Simulation summary

When AgTa3V2O13 (R-3c) (temperature: 1000, phases: crystal) is calculated with r²SCAN+rVV10, the volume of the crystal at 1000 K, by ab initio dynamics is 12.57 Å³ per atom.